DFT results

Mg on In's site next to a vacancy of In in bixbyite In2O3 in Ia-3 (charge 0, spin 1, on the In site with 6 O at a mean 2.18 Å and the In site with 6 O at a mean 2.19 Å, about C1 symmetry, nucleus: In with 5 O at 2.08 to 2.18 Å, 3.62 Å from the atom with the most spin) was studied in r2SCAN on HSE06 geometries, where its quadrupole coupling eQVzz/h of ¹¹⁵In equals 330 MHz and its net spin on the atom (in its Voronoi cell) equals 0.002 electrons.